Computed values

We ran BEEF-vdW on the Ni-Al compound Ni5Al6 (#71) and found that its V/N is 13.0 Å3/atom.
When C4SiTa2Zr (#156) is calculated with r2SCAN meta-GGA, the V/N is 13.6 Å3/atom.